Calculated properties

According to r2SCAN on a learned potential's paths, Va$_{\mathrm{Ca}}$ migration in Ca$_{5}$(BO$_{3}$)$_{3}$F (Cm) (ion charge: 2, path: the easiest that leads in all three directions) has a migration barrier E$_{m}$ for 3D percolation of 1.29 eV. At the r2SCAN+rVV10 on a learned potential's paths level, Va$_{\mathrm{Ca}}$ migration in calcium tin arsenide (Ca$_{5}$Sn$_{2}$As$_{6}$) (Pbam) (ion charge: 2, path: the easiest that leads in all three directions) shows a migration barrier E$_{m}$ for 3D percolation of 1.56 eV. According to r2SCAN on a learned potential's paths, Va$_{\mathrm{O}}$ migration in high-pressure δ-V$_{2}$O$_{5}$ (ion charge: -2, path: the easiest that leads in all three directions) has a migration barrier E$_{m}$ for 3D percolation of 1.05 eV. According to r2SCAN on a learned potential's paths, Va$_{\mathrm{Si}}$ migration in α-MoSi$_{2}$ (I4/mmm) (path: the easiest that leads in all three directions) has a migration barrier E$_{m}$ for 3D percolation of 1.35 eV. According to r2SCAN+rVV10 on a learned potential's paths, Va$_{\mathrm{Ba}}$ migration in Ba$_{5}$Sb$_{3}$F (I4/mcm) (ion charge: 2, path: the easiest that leads in all three directions) has a migration barrier E$_{m}$ for 3D percolation of 0.74 eV. According to r2SCAN on a learned potential's paths, Va$_{\mathrm{C}}$ migration in zirconium cobalt carbide (Zr$_{3}$CoC) (Cmcm) (path: the easiest that leads in all three directions) has a migration barrier E$_{m}$ for 3D percolation of 3.57 eV. According to r2SCAN on a learned potential's paths, Va$_{\mathrm{N}}$ migration in yttrium zirconium nitride (Y$_{2}$Zr$_{2}$N$_{3}$) (C2/m) (path: the easiest that leads in all three directions) has a migration barrier E$_{m}$ for 3D percolation of 3.19 eV. At the r2SCAN on a learned potential's paths level, Li$_{\mathrm{i}}$ migration in LiBr·H$_{2}$O (Cmcm) (ion charge: 1, path: the easiest that leads in all three directions) shows a migration barrier E$_{m}$ for 3D percolation of 0.28 eV. At the r2SCAN on a learned potential's paths level, Va$_{\mathrm{O}}$ migration in strontium ruthenium oxide (SrRu$_{2}$O$_{6}$) (P$\bar{3}$1m) (ion charge: -2, path: the easiest that leads in all three directions) shows a migration barrier E$_{m}$ for 3D percolation of 2.33 eV. At the r2SCAN on a learned potential's paths level, Ba migration by the interstitial mechanism in BaHfSi3O9 (P-6c2) (charge: 2, path: the easiest that leads in all three directions) shows a migration barrier E$_{m}$ for 3D percolation of 3.60 eV. At the r2SCAN on a learned potential's paths level, Va$_{\mathrm{F}}$ migration in Ba$_{4}$Mg(CN$_{2}$)$_{4}$F$_{2}$ (P2$_{1}$/c) (ion charge: -1, path: the easiest that leads in all three directions) shows a migration barrier E$_{m}$ for 3D percolation of 3.27 eV. At the r2SCAN on a learned potential's paths level, Va$_{\mathrm{S}}$ migration in niobium sulfide (Nb$_{3}$S$_{4}$) (P6$_{3}$/m) (path: the easiest that leads in all three directions) shows a migration barrier E$_{m}$ for 3D percolation of 3.14 eV. According to r2SCAN on a learned potential's paths, Ca migration by the interstitial mechanism in Ca6AuIn2 (P42/mnm) (path: the easiest that leads in all three directions) has a migration barrier E$_{m}$ for 3D percolation of 0.20 eV. At the r2SCAN on a learned potential's paths level, Va$_{\mathrm{O}}$ migration in strontium niobium oxide (Sr$_{2}$Nb$_{5}$O$_{9}$) (P4/mmm) (path: the easiest that leads in all three directions) shows a migration barrier E$_{m}$ for 3D percolation of 2.63 eV. At the r2SCAN on a learned potential's paths level, Mg$_{\mathrm{i}}$ migration in magnesium phosphide (MgP$_{4}$) (P2$_{1}$/c) (ion charge: 2, path: the easiest that leads in all three directions) shows a migration barrier E$_{m}$ for 3D percolation of 1.20 eV. According to r2SCAN+U on a learned potential's paths, Ag$_{\mathrm{i}}$ migration in 2H-AgCoO$_{2}$ (P6$_{3}$/mmc) (ion charge: 1, path: the easiest that leads in all three directions) has a migration barrier E$_{m}$ for 3D percolation of 5.69 eV. At the r2SCAN on a learned potential's paths level, B$_{\mathrm{i}}$ migration in tantalum ruthenium boride (Ta$_{7}$Ru$_{6}$B$_{8}$) (P6/m) (path: the easiest that leads in all three directions) shows a migration barrier E$_{m}$ for 3D percolation of 2.10 eV. At the r2SCAN on a learned potential's paths level, Cu migration by the interstitial mechanism in chalcopyrite CuAlSe2 (I-42d) (charge: 1, path: the easiest that leads in all three directions) shows a migration barrier E$_{m}$ for 3D percolation of 0.22 eV. According to r2SCAN+rVV10 on a learned potential's paths, Sb migration by the interstitial mechanism in Ba2ZnSb2 (Ibam) (path: the easiest that leads in all three directions) has a migration barrier E$_{m}$ for 3D percolation of 0.91 eV. At the r2SCAN on a learned potential's paths level, Ca migration by the vacancy mechanism in CaCuIn2 (Cmcm) (path: the easiest that leads in all three directions) shows a migration barrier E$_{m}$ for 3D percolation of 3.28 eV. At the r2SCAN+rVV10 on a learned potential's paths level, Sb migration by the vacancy mechanism in rhombohedral Sb (R-3m) (path: the easiest that leads in all three directions) shows a migration barrier E$_{m}$ for 3D percolation of 0.88 eV. According to r2SCAN on a learned potential's paths, O migration by the vacancy mechanism in YScO3 (Ibca) (charge: -2, path: the easiest that leads in all three directions) has a migration barrier E$_{m}$ for 3D percolation of 0.97 eV. According to r2SCAN on a learned potential's paths, Li$_{\mathrm{i}}$ migration in lithium tantalum niobium oxide (Li$_{4}$Ta$_{3}$NbO$_{12}$) (R3) (ion charge: 1, path: the easiest that leads in all three directions) has a migration barrier E$_{m}$ for 3D percolation of 0.81 eV. According to r2SCAN on a learned potential's paths, Va$_{\mathrm{V}}$ migration in vanadium silicide (V$_{5}$Si) (Cmmm) (path: the easiest that leads in all three directions) has a migration barrier E$_{m}$ for 3D percolation of 1.73 eV.